Simulation summary

compound  symmetry  case  method  work function [eV]
SrBiAs  Cmcm  (001) surface, 6.5 Å film  r²SCAN  3.77
Y-Fe-Al-Sn compound Y3FeAl3Sn2  P-62m  (10-10) facet, 18.6 Å slab  mBEEF  3.47
Sc3Se (scandium selenide)  Cmcm  (001) facet, 12.7 Å slab  PBEsol  3.26
(10-10) Hf2ZrC2N surface  P-3m1  11.3 Å slab  HSE06  4.54
Co5Ga4Al  P4/mmm  (101) surface, 11.1 Å film  PBEsol  4.23
Ru-Rh compound RuRh3  P6_3/mmc  (0001) facet, 8.6 Å slab  r²SCAN  5.20
Rh-Ni-In compound Rh5NiIn6  P2/m  (001) facet, 20.5 Å slab  PBEsol  4.67
(100) Ca4Sb2N surface  I4/mmm  4.7 Å slab  LDA  4.10
Ir-Rh-Zn-Sn compound IrRhZnSn  -  (110) surface slab, thickness ≈ 9 Å, Co substituted for the outermost Ir  PBEsol  4.79
cadmium cyanamide (CdCN2)  R-3m  (10-10) facet, 5.1 Å slab  r²SCAN  4.68
Pd-Au-Sn compound Pd4AuSn  C2/m  (110) facet, 14.2 Å slab  PBEsol  4.84
Ti3Nb2Ru5  P4/mmm  (101) surface, 12.0 Å film  HSE06  3.56